{"formula": "Pd₃PtSr₂", "sg": "R3̄m, No. 166", "case": "neutral Hᵢ center, 24 atoms per supercell, pure elements as reference", "xc": "DFT-PBEsol", "E_f [eV]": -0.1}
{"formula": "Sn₃Cu₄AgNi₄", "sg": "Cm, No. 8", "case": "Al_Sn center (next to 2 Ag, 6 Cu and 4 Ni), substitution level 1/9", "xc": "DFT (r2SCAN)", "lattice parameter a [Å]": 13.76, "unit-cell edge length b [Å]": 3.702, "unit-cell edge length c [Å]": 7.749, "mean dopant–neighbour distance over the 12 closest atoms [Å]": 2.636, "change in cell volume per atom [%]": -1.409}
{"formula": "Ga2TeSe", "sg": "P3m1", "case": "sheet, 1 layer", "xc": "r²SCAN+D3(BJ)", "cleavage energy [J m⁻²]": 0.3}
{"formula": "Si₂CGe", "sg": "Pmc2₁, No. 26", "xc": "hybrid DFT (HSE06)", "electronic density of states near the Fermi level (within about 0.4 eV) [states/eV per atom]": 0.041}